| crystal | space group | lab value | method | result |
|---|---|---|---|---|
| Ta2CAs2 | R-3m, rhombohedral | - | vdW-DF3-opt2 | density ρ 10.92 g cm⁻³; energy relative to competing phases 190 meV per atom; density of states at the Fermi energy 0.14 per eV per atom |
| PtS2 (platinum disulfide) | P63mc, hexagonal | PtS2 (P-3m1): cohesive energy 4.25 eV per atom (heats of formation); PtS2 (hexagonal, P-3m1): density 7.85 g/cm³ (298 K) | r2SCAN+rVV10 | density ρ 7.43 g cm⁻³; energy relative to competing phases -95 meV per atom; cohesive energy of the solid 4.53 eV per atom |
| HBr (hydrogen bromide) | Pnma, orthorhombic | HBr (cubic, Fm-3m): density 2.78 g/cm³ (100 K) | r2SCAN+D4 | density ρ 2.98 g cm⁻³; energy relative to competing phases -180 meV per atom |
| AlIn2O2 | P-3m1, trigonal | - | r2SCAN | density ρ 6.38 g cm⁻³; energy relative to competing phases 125 meV per atom; cohesive energy of the solid 4.65 eV per atom; density of states at the Fermi energy 0.17 per eV per atom |